Formula & Space group & Case & Method & Remark & Interatomic distance for the most elongated Cu–Cu neighbor pair under 18% tensile strain [Å] & Interatomic distance for the most elongated Cu–Cu neighbor pair under 21% tensile strain [Å] & Interatomic distance for the most elongated Cu–Cu neighbor pair under 21.8% tensile strain [Å] & Interatomic distance for the most elongated Cu–Cu neighbor pair under 22.5% tensile strain [Å] & Interatomic distance for the most elongated Cu–Cu neighbor pair under 24% tensile strain [Å] & Interatomic distance for the most elongated Cu–Cu neighbor pair under 27% tensile strain [Å] \\
\hline
Cu & Fm-3m, #225 & in uniaxial strain normal to (100), lateral lattice held & r²SCAN & past the first instability in r2SCAN & 2.763 & 2.805 & 2.815 & 2.825 & 2.846 & 2.888 \\